DFT results

- w-aluminum nitride, Sc(Al)-Ca(Al), charge 0, spin 1/2, about C1 symmetry, nucleus: Al with 4 N at 1.86 to 1.90 Å, 1.9 Å from the atom with the most spin: PBEsol on HSE06 geometries e²qQ/h of ²⁷Al 5.03 MHz, Voronoi spin population of the atom -0.002 electrons
- alpha-alumina (space group R-3c, rhombohedral), La(Al)-Ca(Al), charge 0, spin 1/2, about C1 symmetry, nucleus: Al with 6 O at 1.86 to 1.99 Å, 1.86 Å from the atom with the most spin: PBEsol on HSE06 geometries (remark: the sign means little, as η is near 1) e²qQ/h of ²⁷Al -3.09 MHz